Calculated properties

| Crystal | Space group | Case | Method | Remark | Formation enthalpy [eV] |
|---|---|---|---|---|---|
| Ga6N2P3As | P3m1 | neutral P vacancy (site 1 of 3), 36-atom cell, from the pure elements | r2SCAN+D3(BJ)-ATM | - | 3.16 |
| Cu<sub>4</sub>In<sub>3</sub>Sn | Pmm2, no. 25 | V<sub>Cu</sub><sup>×</sup> defect (next to 2 Cu, 3 In and 4 Sn), 32-atom cell, from the pure elements | DFT (r2SCAN) | - | 0.35 |
| ordered Rb<sub>0.5</sub>K<sub>0.5</sub>MgBi | P4mm, no. 99 | V<sub>Mg</sub><sup>×</sup> defect, 24-atom cell, from the pure elements | hybrid DFT (HSE06) | doubtful: it includes the strain energy of another functional's geometry | 2.51 |
| CaPdAs<sub>2</sub> | P2<sub>1</sub>/m, no. 11 | He<sub>i</sub><sup>×</sup> defect, 32-atom cell, from the pure elements | r2SCAN+SOC | doubtful: it includes the strain energy of another functional's geometry | 1.17 |
| Y<sub>4</sub>AuGaO | P2<sub>1</sub>/m, no. 11 | Au<sub>Ga</sub><sup>×</sup> defect, 28-atom cell, from the pure elements | PET-MAD-S 1.6 (machine-learned potential) | - | -0.21 |
| ordered In<sub>0.625</sub>Al<sub>0.375</sub>Sb | Cm, no. 8 | Sb<sub>i</sub><sup>×</sup> defect, 48-atom cell, from the pure elements | DFT-LDA | doubtful: it includes the strain energy of another functional's geometry | 2.06 |
| In4Ga3P6As | Cm | neutral P vacancy (site 3 of 6), 42-atom cell, from the pure elements | OFR2 | doubtful: it includes the strain energy of another functional's geometry | 3.35 |
| BaYB12 | P4/mmm | neutral B vacancy (site 1 of 3), 28-atom cell, from the pure elements | DFT (r2SCAN) | - | 4.36 |
| MnPt<sub>2</sub>Cu<sub>5</sub> | Pbam, no. 55 | Pt<sub>Mn</sub><sup>×</sup> defect, 32-atom cell, from the pure elements | SevenNet-l3i5 (machine-learned potential) | - | 0.19 |
| TlAsTe<sub>2</sub> | R3m, no. 160 | As<sub>Te</sub><sup>×</sup> defect (site 1 of 2), 28-atom cell, from the pure elements | DFT (PBEsol) | - | 0.70 |
| Sc<sub>5</sub>Te<sub>8</sub> | C2/m, no. 12 | V<sub>Te</sub><sup>×</sup> defect (site 2 of 3), 26-atom cell, Sc-rich | DFT (r2SCAN) | - | -1.10 |
| ordered HfPtSe<sub>2.5</sub>Te<sub>1.5</sub> | Pm, no. 6 | V<sub>Pt</sub><sup>×</sup> defect (next to 3 Se and 3 Te), 24-atom cell, from the pure elements | r2SCAN+D3(BJ) | - | 2.35 |
| RuPt<sub>4</sub>Pd<sub>3</sub> | I4/mmm, no. 139 | C<sub>i</sub><sup>×</sup> defect, 32-atom cell, from the pure elements | r2SCAN+SOC | doubtful: it includes the strain energy of another functional's geometry | 1.16 |
| Ta<sub>2</sub>Pt<sub>9</sub>Al | P4/mmm, no. 123 | C<sub>i</sub><sup>×</sup> defect, 24-atom cell, from the pure elements | DFT (PBEsol) | - | 2.40 |
| LiSr<sub>3</sub>Ru<sub>2</sub>O<sub>9</sub> | P-3, no. 147 | V<sub>Ru</sub><sup>×</sup> defect, 45-atom cell, from the pure elements | hybrid DFT (HSE06) | doubtful: it includes the strain energy of another functional's geometry | 7.91 |
| Cr<sub>3</sub>GaTiSe<sub>8</sub> | R3m, no. 160 | V<sub>Se</sub><sup>×</sup> defect (next to 3 Cr), 26-atom cell, from the pure elements | DFT (r2SCAN) | - | 2.43 |